Ti<sub>3</sub>Nb<sub>2</sub>VN<sub>6</sub> (Amm2, #38) by PET-OMat-S (machine-learned potential) => Hill shear modulus 138.2 GPa, modulus of elasticity (Hill average) 355.9 GPa, Poisson's ratio (Voigt–Reuss–Hill average) 0.288, polycrystalline P-wave velocity 8.457 km/s, polycrystalline transverse sound velocity 4.613 km/s, Debye temperature from elastic constants 713.4 K
MoReS<sub>4</sub> (P-6m2, #187), pressure: 2 GPa by LDA => DOS near E<sub>F</sub> (about ±0.2 eV) 0.549 states/eV per atom, largest local magnetic moment (spin contribution) 0.000 μB
NaVS3 (R3c), on the lattice of NaNbS3 by PBEsol => mean NN distance 2.292 Å, average V-site bond length (6 nearest neighbors) 2.442 Å
VNbCSi (R3m, #160), -1% biaxial strain parallel to (0001) by LDA => DOS near E<sub>F</sub> (about ±0.2 eV) 0.934 states/eV per atom, average Fermi velocity 3.352 10⁵ m/s
Nb<sub>3</sub>VO<sub>8</sub> (P2/m, #10) by SevenNet-0 (machine-learned potential) (remark: without LO-TO splitting) => highest Γ-point phonon frequency 659 cm⁻¹
Ga<sub>2</sub>AlPAs<sub>2</sub> (C2, #5), +0.75% biaxial strain parallel to (001) by GFN1-xTB (tight binding) => E<sub>strained</sub> − E<sub>unstrained</sub> 0.731 meV atom⁻¹, average in-plane stress (tensile positive) 0.656 GPa
B4 MgSe, +4.5% biaxial strain parallel to (11-20) by AM05 => calculated energy band gap 2.19 eV; vs measured: unstrained MgSe (zinc blende, F-43m): band gap = 4.05 eV (300 K)
Sc2H3P3O9 (P63/m) by PBE => CBM effective mass 1.96 m_0
Ti2V2Si3Ge (Pmm2) by PBE (remark: doubtful: it includes the strain energy of another functional's geometry) => enthalpy of formation -0.35 eV/atom
Mn<sub>2</sub>AuAl (Pmmm, #47), (001) in-plane biaxial strain of +1.5%, no out-of-plane cell relaxation by PET-OMat-S (machine-learned potential) => E<sub>strained</sub> − E<sub>unstrained</sub> 4.394 meV atom⁻¹, average in-plane stress (tensile positive) 3.019 GPa
Fe<sub>2</sub>CoPd<sub>2</sub>Ni<sub>3</sub> (C2/m, #12), +0.8% biaxial strain parallel to (010) by SevenNet-0 (machine-learned potential) => E<sub>strained</sub> − E<sub>unstrained</sub> 1.540 meV atom⁻¹, average in-plane stress (tensile positive) 2.517 GPa
AsNbO<sub>4</sub> (Pna2<sub>1</sub>, #33), [001] axis strained uniaxially by +0.8% by MACE-MPA-0 (machine-learned potential) => E<sub>strained</sub> − E<sub>unstrained</sub> 0.352 meV atom⁻¹, uniaxial stress (tension positive) 0.979 GPa